Relaxed structures from a DFT study of chd adsorbed on Mo(110) precovered with 2.3 (Cp) per nm²

They can include metastable forms and reference structures, such as a clean host or a free molecule. Learned potentials proposed many of the starting structures, and made any amorphous part.

A slab (C26H28Mo100), relaxed in rev-vdW-DF2 with the first 50 atoms held:
154
Lattice="13.6343 0 0 -4.5448 12.8545 0 0 0 25" pbc="T T F"
Mo 0 0 6
Mo 2.727 0 6
Mo 5.454 0 6
Mo 8.181 0 6
Mo 10.907 0 6
Mo -0.909 2.571 6
Mo 1.818 2.571 6
Mo 4.545 2.571 6
Mo 7.272 2.571 6
Mo 9.998 2.571 6
Mo -1.818 5.142 6
Mo 0.909 5.142 6
Mo 3.636 5.142 6
Mo 6.363 5.142 6
Mo 9.089 5.142 6
Mo -2.727 7.713 6
Mo 0 7.713 6
Mo 2.727 7.713 6
Mo 5.454 7.713 6
Mo 8.181 7.713 6
Mo -3.636 10.284 6
Mo -0.909 10.284 6
Mo 1.818 10.284 6
Mo 4.545 10.284 6
Mo 7.272 10.284 6
Mo 0.909 1.286 8.226
Mo 3.636 1.286 8.226
Mo 6.363 1.286 8.226
Mo 9.089 1.286 8.226
Mo 11.816 1.286 8.226
Mo 0 3.856 8.226
Mo 2.727 3.856 8.226
Mo 5.454 3.856 8.226
Mo 8.181 3.856 8.226
Mo 10.907 3.856 8.226
Mo -0.909 6.427 8.226
Mo 1.818 6.427 8.226
Mo 4.545 6.427 8.226
Mo 7.272 6.427 8.226
Mo 9.999 6.427 8.226
Mo -1.818 8.998 8.226
Mo 0.909 8.998 8.226
Mo 3.636 8.998 8.226
Mo 6.363 8.998 8.226
Mo 9.089 8.998 8.226
Mo -2.727 11.569 8.226
Mo 0 11.569 8.226
Mo 2.727 11.569 8.226
Mo 5.454 11.569 8.226
Mo 8.181 11.569 8.226
Mo 0.004 0.013 10.417
Mo 5.472 0.022 10.445
Mo 4.543 2.586 10.447
Mo 7.298 2.565 10.427
Mo 9.996 2.571 10.433
Mo 9.097 5.131 10.428
Mo 11.788 5.153 10.438
Mo 5.449 7.717 10.398
Mo -0.892 10.294 10.406
Mo -0.914 2.592 10.468
Mo 1.835 2.564 10.464
Mo 0.89 5.125 10.468
Mo 3.61 5.145 10.452
Mo 6.368 5.141 10.454
Mo 0.025 7.707 10.468
Mo 2.742 7.711 10.462
Mo 8.18 7.707 10.46
Mo 10.889 7.714 10.468
Mo 1.808 10.293 10.47
Mo 4.516 10.28 10.468
Mo 7.266 10.276 10.457
Mo 9.982 10.296 10.483
Mo -1.809 12.841 10.465
Mo 3.65 12.841 10.467
Mo 6.366 12.852 10.482
Mo 5.486 3.866 12.524
Mo -1.785 9.062 12.535
Mo -2.761 11.603 12.545
Mo 0.917 1.308 12.564
Mo 6.333 1.258 12.591
Mo 11.874 1.274 12.57
Mo -0.001 3.865 12.577
Mo 4.603 6.436 12.623
Mo 7.313 6.412 12.556
Mo 0.893 8.962 12.594
Mo 3.566 8.973 12.594
Mo 6.41 9.01 12.581
Mo 3.656 1.283 12.667
Mo 9.128 1.309 12.673
Mo 10.885 3.839 12.656
Mo 2.756 3.911 12.718
Mo 8.19 3.875 12.657
Mo -0.924 6.417 12.733
Mo 1.84 6.408 12.74
Mo 10.009 6.524 12.657
Mo 5.417 11.493 12.688
Mo -0.024 11.555 12.663
Mo 2.699 11.584 12.711
Mo 8.199 11.615 12.713
Mo 9.042 8.97 12.826
H 3.708 3.517 14.382
C 6.388 0.168 14.64
C 5.16 1.04 14.63
C 10.75 1.957 14.626
C 3.466 7.157 14.602
C -0.884 8.256 14.605
C 6.151 10.036 14.63
C 4.004 0.113 14.714
C 11.155 6.542 14.671
C 10.386 7.837 14.655
C -2.201 8.907 14.678
C 7.447 9.258 14.659
C 1.367 11.625 14.733
C 9.378 1.488 14.833
C 8.551 2.684 14.773
C 10.815 3.411 14.811
C 9.42 3.859 14.768
C 2.066 5.082 14.754
C 4.673 6.353 14.843
C -1.047 6.809 14.841
H 3.509 8.245 14.848
C 8.531 10.273 14.79
C 6.516 11.46 14.761
H 11.618 1.338 14.917
C 2.151 6.552 14.858
C -0.067 11.613 14.897
C 7.941 11.584 14.943
H 0.018 8.769 14.983
H 3.032 0.416 15.117
H 1.115 4.684 15.131
H 7.543 2.715 15.189
C 3.261 4.258 15.186
H 9.083 4.804 15.193
H 10.743 5.712 15.237
H 5.527 6.945 15.198
H 5.307 9.654 15.213
H 1.985 10.822 15.151
H 5.835 12.186 15.205
H 7.214 0.475 15.284
H 5.173 1.934 15.263
H 7.474 8.366 15.296
H -2.335 9.809 15.281
H 9.456 10.066 15.325
H 9.109 0.622 15.437
H 11.593 3.886 15.412
H 9.586 7.883 15.406
H -0.623 10.831 15.408
H 1.441 7.094 15.486
H 8.43 12.404 15.467
H -0.443 6.259 15.567
H 5.368 4.482 15.68
C 4.449 5.097 15.665
H 2.949 3.524 15.949
H 4.238 5.382 16.717

A slab (C26H28Mo100), relaxed in rev-vdW-DF2 with the first 50 atoms held:
154
Lattice="13.6343 0 0 -4.5448 12.8545 0 0 0 25" pbc="T T F"
Mo 0 0 6
Mo 2.727 0 6
Mo 5.454 0 6
Mo 8.181 0 6
Mo 10.907 0 6
Mo -0.909 2.571 6
Mo 1.818 2.571 6
Mo 4.545 2.571 6
Mo 7.272 2.571 6
Mo 9.998 2.571 6
Mo -1.818 5.142 6
Mo 0.909 5.142 6
Mo 3.636 5.142 6
Mo 6.363 5.142 6
Mo 9.089 5.142 6
Mo -2.727 7.713 6
Mo 0 7.713 6
Mo 2.727 7.713 6
Mo 5.454 7.713 6
Mo 8.181 7.713 6
Mo -3.636 10.284 6
Mo -0.909 10.284 6
Mo 1.818 10.284 6
Mo 4.545 10.284 6
Mo 7.272 10.284 6
Mo 0.909 1.286 8.226
Mo 3.636 1.286 8.226
Mo 6.363 1.286 8.226
Mo 9.089 1.286 8.226
Mo 11.816 1.286 8.226
Mo 0 3.856 8.226
Mo 2.727 3.856 8.226
Mo 5.454 3.856 8.226
Mo 8.181 3.856 8.226
Mo 10.907 3.856 8.226
Mo -0.909 6.427 8.226
Mo 1.818 6.427 8.226
Mo 4.545 6.427 8.226
Mo 7.272 6.427 8.226
Mo 9.999 6.427 8.226
Mo -1.818 8.998 8.226
Mo 0.909 8.998 8.226
Mo 3.636 8.998 8.226
Mo 6.363 8.998 8.226
Mo 9.089 8.998 8.226
Mo -2.727 11.569 8.226
Mo 0 11.569 8.226
Mo 2.727 11.569 8.226
Mo 5.454 11.569 8.226
Mo 8.181 11.569 8.226
Mo 0 0.017 10.434
Mo 4.555 2.589 10.437
Mo 7.295 2.555 10.441
Mo 9.991 2.572 10.434
Mo 9.089 5.132 10.426
Mo 11.784 5.153 10.432
Mo 5.446 7.715 10.402
Mo -0.91 10.288 10.396
Mo 5.459 0.027 10.453
Mo 1.839 2.562 10.478
Mo 12.717 2.589 10.468
Mo 0.886 5.128 10.463
Mo 3.605 5.142 10.451
Mo 6.366 5.143 10.453
Mo 0.023 7.712 10.463
Mo 2.74 7.713 10.464
Mo 8.18 7.705 10.458
Mo 10.884 7.714 10.473
Mo 1.815 10.297 10.461
Mo 4.53 10.268 10.452
Mo 7.273 10.275 10.457
Mo 9.979 10.301 10.491
Mo -1.813 12.845 10.472
Mo 3.645 12.833 10.467
Mo 6.362 12.853 10.492
Mo 5.462 3.876 12.516
Mo -1.781 9.052 12.539
Mo 6.296 1.23 12.614
Mo 0.89 1.339 12.581
Mo 11.834 1.272 12.592
Mo 10.87 3.842 12.644
Mo -0.015 3.857 12.575
Mo 4.606 6.441 12.63
Mo 7.314 6.411 12.561
Mo 0.884 8.98 12.61
Mo 3.558 8.981 12.602
Mo 6.413 9.006 12.573
Mo -0.004 11.522 12.625
Mo 2.745 11.547 12.626
Mo -2.728 11.653 12.578
Mo 3.615 1.334 12.728
Mo 9.088 1.292 12.697
Mo 2.74 3.946 12.726
Mo 8.169 3.859 12.652
Mo -0.925 6.412 12.725
Mo 1.836 6.421 12.743
Mo 9.993 6.52 12.655
Mo 5.41 11.483 12.689
Mo 8.197 11.617 12.722
Mo 9.051 8.987 12.82
H 3.71 3.591 14.414
C 1.243 12.574 14.536
C 5.156 1.102 14.642
C 3.452 7.21 14.575
C -0.883 8.212 14.602
C 6.141 10.011 14.633
C 10.629 1.826 14.657
C 9.395 3.808 14.745
C 11.148 6.507 14.67
C 10.39 7.809 14.66
C -2.193 8.874 14.686
C 7.442 9.246 14.654
C -1.092 12.313 14.664
C 3.698 0.9 14.836
C 8.472 2.674 14.772
C 10.767 3.289 14.786
C 2.061 5.134 14.768
C 4.665 6.419 14.845
C -1.052 6.767 14.835
H 3.484 8.303 14.811
C 8.52 10.269 14.787
C 6.488 11.438 14.767
C 0.167 11.585 14.766
C 9.232 1.438 14.872
C 2.137 6.604 14.854
C 7.916 11.577 14.943
H 11.458 1.179 14.985
H 0.022 8.717 14.977
H -2.04 11.881 15.022
H 2.213 12.373 15.024
H 1.114 4.732 15.147
H 5.629 1.885 15.245
H 7.467 2.764 15.183
C 3.261 4.326 15.21
H 9.106 4.761 15.185
H 10.736 5.67 15.226
H 5.508 7.026 15.2
H 5.297 9.617 15.209
H 5.799 12.149 15.226
H 7.479 8.348 15.281
H -2.306 9.768 15.306
H 9.445 10.065 15.323
H 8.886 0.579 15.448
H 11.548 3.729 15.413
H 9.58 7.863 15.399
H 0.309 10.699 15.386
H 1.434 7.152 15.485
H 8.395 12.392 15.485
H 3.12 1.486 15.553
H -0.445 6.21 15.553
H 5.361 4.568 15.726
C 4.439 5.178 15.688
H 2.953 3.602 15.983
H 4.213 5.482 16.732

A slab (C26H28Mo100), relaxed in rev-vdW-DF2 with the first 50 atoms held:
154
Lattice="13.6343 0 0 -4.5448 12.8545 0 0 0 25" pbc="T T F"
Mo 0 0 6
Mo 2.727 0 6
Mo 5.454 0 6
Mo 8.181 0 6
Mo 10.907 0 6
Mo -0.909 2.571 6
Mo 1.818 2.571 6
Mo 4.545 2.571 6
Mo 7.272 2.571 6
Mo 9.998 2.571 6
Mo -1.818 5.142 6
Mo 0.909 5.142 6
Mo 3.636 5.142 6
Mo 6.363 5.142 6
Mo 9.089 5.142 6
Mo -2.727 7.713 6
Mo 0 7.713 6
Mo 2.727 7.713 6
Mo 5.454 7.713 6
Mo 8.181 7.713 6
Mo -3.636 10.284 6
Mo -0.909 10.284 6
Mo 1.818 10.284 6
Mo 4.545 10.284 6
Mo 7.272 10.284 6
Mo 0.909 1.286 8.226
Mo 3.636 1.286 8.226
Mo 6.363 1.286 8.226
Mo 9.089 1.286 8.226
Mo 11.816 1.286 8.226
Mo 0 3.856 8.226
Mo 2.727 3.856 8.226
Mo 5.454 3.856 8.226
Mo 8.181 3.856 8.226
Mo 10.907 3.856 8.226
Mo -0.909 6.427 8.226
Mo 1.818 6.427 8.226
Mo 4.545 6.427 8.226
Mo 7.272 6.427 8.226
Mo 9.999 6.427 8.226
Mo -1.818 8.998 8.226
Mo 0.909 8.998 8.226
Mo 3.636 8.998 8.226
Mo 6.363 8.998 8.226
Mo 9.089 8.998 8.226
Mo -2.727 11.569 8.226
Mo 0 11.569 8.226
Mo 2.727 11.569 8.226
Mo 5.454 11.569 8.226
Mo 8.181 11.569 8.226
Mo 2.742 0.001 10.433
Mo 10.901 0.014 10.427
Mo 1.823 2.561 10.448
Mo 10.001 2.574 10.432
Mo 12.701 2.579 10.428
Mo 0.895 5.119 10.445
Mo 6.36 5.132 10.418
Mo 2.714 7.702 10.408
Mo -3.636 10.285 10.393
Mo 3.664 12.844 10.44
Mo 7.277 2.548 10.47
Mo 4.538 2.579 10.453
Mo 9.086 5.144 10.482
Mo 3.629 5.152 10.463
Mo 11.805 5.155 10.464
Mo -2.697 7.721 10.46
Mo 0.015 7.705 10.468
Mo 5.471 7.702 10.486
Mo 8.187 7.719 10.457
Mo -0.931 10.3 10.481
Mo 1.799 10.283 10.465
Mo 4.564 10.282 10.472
Mo 7.274 10.286 10.457
Mo 0.926 12.853 10.479
Mo 9.088 12.853 10.456
Mo 0.863 1.276 12.543
Mo 4.583 6.4 12.547
Mo 3.6 8.938 12.543
Mo 8.148 11.575 12.539
Mo 6.363 1.287 12.583
Mo 5.446 3.841 12.56
Mo 0.035 3.89 12.598
Mo 8.125 3.874 12.569
Mo -1.774 9.006 12.565
Mo 0.902 9.029 12.58
Mo 9.068 8.996 12.581
Mo 5.45 11.478 12.648
Mo 3.608 1.263 12.699
Mo 9.114 1.305 12.661
Mo 11.814 1.27 12.652
Mo 10.873 3.837 12.673
Mo 2.705 3.853 12.68
Mo -0.876 6.416 12.708
Mo 1.853 6.439 12.659
Mo 7.257 6.391 12.721
Mo 10.037 6.495 12.683
Mo -2.76 11.56 12.681
Mo -0.022 11.605 12.718
Mo 2.749 11.578 12.736
Mo 6.424 9.03 12.826
H 0.011 10.777 14.495
C 1.886 0.368 14.57
C 9.26 3.183 14.618
C 1.197 4.126 14.634
C -0.023 5.012 14.641
C 9.338 7.975 14.631
C 2.726 9.755 14.639
C 5.092 10.167 14.647
C 4.349 0.22 14.742
C 2.361 5.04 14.719
C 0.468 6.404 14.733
C 8.045 8.755 14.664
C 4.04 9.101 14.687
C 4.328 11.466 14.656
H 0.968 0.984 14.751
C 3.154 1.055 14.83
C 10.601 1.291 14.767
C 9.203 1.73 14.812
C 11.463 2.47 14.774
C 10.629 3.661 14.83
C 8.972 6.552 14.767
C 6.959 7.744 14.799
C 2.896 11.203 14.845
H 8.388 3.8 14.908
C 1.901 6.399 14.895
C 7.547 6.431 14.949
C -2.791 11.794 14.885
H 1.825 9.249 15.023
H 5.275 0.711 15.08
H 3.331 4.73 15.123
H -0.141 7.217 15.144
H 10.945 0.348 15.194
H 12.469 2.449 15.192
H 9.651 5.826 15.214
H 10.196 8.362 15.19
H -3.797 11.511 15.231
C -0.297 11.635 15.232
H 4.745 12.292 15.223
H 1.178 3.231 15.266
H -0.853 4.714 15.283
H 6.038 7.954 15.339
H 4.184 8.194 15.278
H 8.023 9.653 15.291
H 8.432 1.255 15.423
H 3.166 1.973 15.425
H 10.892 4.528 15.436
H 2.468 7.18 15.395
H 5.893 10.125 15.397
H 7.057 5.615 15.477
H 2.316 11.77 15.577
H -1.744 10.148 15.835
C -1.679 11.248 15.756
H 0.465 11.464 16.011
H -1.774 11.653 16.787

A slab (C26H28Mo100), relaxed in rev-vdW-DF2 with the first 50 atoms held:
154
Lattice="13.6343 0 0 -4.5448 12.8545 0 0 0 25" pbc="T T F"
Mo 0 0 6
Mo 2.727 0 6
Mo 5.454 0 6
Mo 8.181 0 6
Mo 10.907 0 6
Mo -0.909 2.571 6
Mo 1.818 2.571 6
Mo 4.545 2.571 6
Mo 7.272 2.571 6
Mo 9.998 2.571 6
Mo -1.818 5.142 6
Mo 0.909 5.142 6
Mo 3.636 5.142 6
Mo 6.363 5.142 6
Mo 9.089 5.142 6
Mo -2.727 7.713 6
Mo 0 7.713 6
Mo 2.727 7.713 6
Mo 5.454 7.713 6
Mo 8.181 7.713 6
Mo -3.636 10.284 6
Mo -0.909 10.284 6
Mo 1.818 10.284 6
Mo 4.545 10.284 6
Mo 7.272 10.284 6
Mo 0.909 1.286 8.226
Mo 3.636 1.286 8.226
Mo 6.363 1.286 8.226
Mo 9.089 1.286 8.226
Mo 11.816 1.286 8.226
Mo 0 3.856 8.226
Mo 2.727 3.856 8.226
Mo 5.454 3.856 8.226
Mo 8.181 3.856 8.226
Mo 10.907 3.856 8.226
Mo -0.909 6.427 8.226
Mo 1.818 6.427 8.226
Mo 4.545 6.427 8.226
Mo 7.272 6.427 8.226
Mo 9.999 6.427 8.226
Mo -1.818 8.998 8.226
Mo 0.909 8.998 8.226
Mo 3.636 8.998 8.226
Mo 6.363 8.998 8.226
Mo 9.089 8.998 8.226
Mo -2.727 11.569 8.226
Mo 0 11.569 8.226
Mo 2.727 11.569 8.226
Mo 5.454 11.569 8.226
Mo 8.181 11.569 8.226
Mo 10.014 2.589 10.408
Mo 6.354 5.16 10.435
Mo -0.002 7.724 10.439
Mo 5.459 7.719 10.439
Mo 8.16 7.719 10.425
Mo 1.813 10.271 10.404
Mo 9.981 10.264 10.442
Mo -1.83 12.838 10.404
Mo 10.927 -0.001 10.49
Mo 1.801 2.579 10.477
Mo 4.565 2.57 10.469
Mo 7.273 2.569 10.458
Mo 12.71 2.56 10.459
Mo -1.798 5.129 10.458
Mo 0.927 5.149 10.485
Mo 3.665 5.137 10.454
Mo 9.086 5.152 10.453
Mo -2.72 7.698 10.451
Mo 2.737 7.684 10.475
Mo -0.918 10.295 10.463
Mo 4.537 10.271 10.456
Mo 7.257 10.307 10.465
Mo 0.921 12.847 10.472
Mo 3.637 12.845 10.467
Mo -4.528 12.852 10.469
Mo 3.617 1.206 12.524
Mo 8.146 3.88 12.538
Mo 9.99 6.441 12.54
Mo 0.91 9.002 12.544
Mo 0.929 1.326 12.598
Mo 11.872 1.279 12.611
Mo 9.107 1.353 12.556
Mo 5.463 3.751 12.65
Mo 10.923 3.869 12.629
Mo 1.794 6.382 12.605
Mo 3.551 8.981 12.57
Mo 6.337 9.007 12.649
Mo 9.111 9.036 12.585
Mo 0.055 11.553 12.556
Mo 2.738 11.596 12.628
Mo 0.004 3.85 12.743
Mo -0.949 6.435 12.702
Mo 7.272 6.42 12.666
Mo 4.577 6.464 12.689
Mo -1.848 9 12.683
Mo -2.693 11.578 12.661
Mo 8.229 11.564 12.704
Mo 2.787 3.855 12.757
Mo 5.445 11.569 12.762
Mo 6.445 1.287 12.86
H 10.067 4.406 14.296
C 12.108 3.387 14.636
C 4.578 8.196 14.629
C 10.224 9.254 14.631
C 9.02 10.164 14.634
C 9.603 0.747 14.721
C 8.18 1.155 14.674
C 4.162 1.298 14.669
C 2.835 1.944 14.655
C 5.201 2.377 14.65
C 4.421 3.67 14.684
C -0.04 5.401 14.725
C -2.226 10.141 14.724
C 9.545 11.546 14.73
C 3.796 11.617 14.698
C 2.806 12.764 14.669
C 6.072 6.435 14.784
C 6.843 7.68 14.761
C 5.909 8.805 14.796
C 2.998 3.39 14.868
C -0.183 3.951 14.875
C -1.227 6.256 14.91
C 4.65 6.761 14.861
H 3.651 8.729 14.912
C -2.655 11.511 14.898
C 5.148 12.149 14.883
H 12.068 2.331 14.962
H 0.937 5.811 15.037
H 1.943 1.435 15.05
C 10.915 4.199 15.097
H -1.268 9.809 15.139
H 8.954 12.369 15.146
H 4.336 0.381 15.241
H 10.327 1.388 15.227
H 6.493 5.516 15.194
H 7.839 7.736 15.199
H 10.189 8.349 15.246
H 3.507 10.711 15.232
H 7.887 2.023 15.272
H 4.845 4.489 15.257
H -0.973 7.235 15.339
H 8.171 9.886 15.263
H 5.979 2.336 15.426
H 3.904 6.207 15.429
H 6.076 9.681 15.423
H -2.074 12.274 15.411
H 1.971 12.678 15.376
H 0.512 3.393 15.505
H 2.396 3.95 15.59
H 5.859 11.701 15.584
C 11.272 5.575 15.658
H 10.365 6.208 15.673
H 10.315 3.614 15.817
H 11.576 5.435 16.717
